DFT results

RbCuH2 (Fd-3m) was studied in r2SCAN meta-GGA, where its ΔH_f equals -0.14 eV atom⁻¹.
Within MACE-MPA-0 (machine-learned potential), a Se-for-P substitution (6-fold site) in Ca3Al2P4 (C2/c) (1-in-16 replacement) is found to have a substitution energy of -0.80 eV.
Within rMS-RPBEl, a (010)-oriented Ag2HgGeS3Se surface (Cm) (film thickness 11.9 Å) is found to have a VBM depth below vacuum of 5.85 eV.
Within HSE06 hybrid DFT, a (100)-oriented Ir2CoNi surface (I-4m2) (film thickness 3.6 Å) (remark: doubtful: the run may have ended in a false, metastable or unconverged electronic or spin state) is found to have a total magnetic moment per atom of 0.85 μB per atom.
Within PET-MAD-S 1.6 (machine-learned potential), Ta substituting for Sc (4-fold site) in Sc5Co2Te (Fmmm) (1 in 20) is found to have a substitution energy of 0.07 eV.
Within DFT (PBEsol), the neutral B interstitial in Ca2Rh3As (R-3m) (24 atoms/cell) is found to have a density of states within about 0.4 eV of the Fermi energy of 0.500 states/eV per atom.
Within EAM (force field), CoNi3Cu2 (P4mm) is found to have a bulk modulus B_0 of 158 GPa.
Fe2PdAl2B2 (Cmmm) was studied in PET-OMat-S (machine-learned potential), where its lowest ω_opt(Γ) (< 0 if imaginary) equals 96.91 cm⁻¹.
The (100) surface of Al5P3Sb2 (Imm2) (8.1 Å film) was studied in DFT-LDA (remark: doubtful: it includes the strain energy of another functional's geometry), where its surface energy σ equals 0.83 J m⁻².
Within HISS, a 2D form of SiC (R3m) (3L) is found to have a theoretical direct band gap of 3.077 eV and a harmonic mean of the directional hole effective masses of 1.036 m0. As measured, bulk SiC (cubic, F-43m) has a smallest direct gap of 6.0 eV (300 K).
Within rev-vdW-DF2, the (110) surface of NaAlSe2 (I-42d) (9.4 Å film) is found to have a theoretical bandgap of 2.52 eV.
Within r2SCAN+rVV10, a (100)-oriented Sr2MnO3Cl surface (P4/nmm) (film thickness 3.9 Å) is found to have a total magnetic moment per atom of 0.57 μB per atom.
Nb4WAl (C2/m) was studied in r2SCAN meta-GGA, where its density ρ equals 9.266 g cm⁻³, its average nearest-neighbor distance ⟨d_NN⟩ equals 2.771 angstrom, its unit-cell parameter a equals 10.00 angstrom, its b-axis lattice constant equals 3.325 angstrom, its length of lattice vector c equals 6.567 angstrom and its conventional unit cell angle β equals 107.1 °.
BaSrMgIn (F-43m) was studied in EV93, where its density of states within about 0.2 eV of the Fermi energy equals 0.840 states/eV per atom and its avg. Fermi velocity v_F equals 3.903 10⁵ m/s.
a (11-20)-oriented V2Fe surface (P-3m1) (film thickness 8.1 Å) was studied in HISS, where its WF equals 4.90 eV.
Within r2SCAN meta-GGA, Ga3Al2As4Sb (Cm) is found to have an average volume per atom of 24.0 Å3/atom.
Ag2HgSiOSe3 (Cm) was studied in BEEF-vdW (remark: doubtful: it includes the strain energy of another functional's geometry), where its ΔH_f equals -0.44 eV atom⁻¹.
Within HSE06 hybrid DFT, V substituting for Sn in Ag2FeSnSe4 (Pmn21) (1 in 4) is found to have a theoretical max. energy gap near E_F of 1.258 eV, a theoretical energy separation between the highest filled and lowest empty states of 1.258 eV, a M_tot per cell of 1 μ_B and a maximum local spin moment of 3.583 μ_B.
Within r2SCAN+rVV10, an Ag-for-Zn substitution in beta-ZnC2O4 (1-in-4 replacement) is found to have a substitution energy of 3.58 eV.
NiAgIn2 (Imm2) was studied in r2SCAN+rVV10, where its density of states within about 0.2 eV of the Fermi energy equals 0.413 states/eV per atom and its avg. Fermi velocity v_F equals 7.700 10⁵ m/s.
Within SevenNet-0 (machine-learned potential), MgZrNi2 (Fm-3m) is found to have a ΔH_f of -0.35 eV atom⁻¹.
La2NiN2 (I4/mmm) was studied in DFT (PBEsol) (remark: doubtful: the average over energy may be far from the value at the Fermi level itself, and can even change the other way), where its density of states within about 0.4 eV of the Fermi energy equals 0.413 states/eV per atom.
Within r2SCAN meta-GGA, the (100) surface of La2Rh2In (P4/mbm) (11.4 Å film) is found to have a density of states within about 0.2 eV of the Fermi energy of 0.562 states/eV per atom.
ZrMoSi (Pnma) was studied in HSE06 hybrid DFT (remark: doubtful: it includes the strain energy of another functional's geometry), where its ΔH_f equals -0.81 eV atom⁻¹.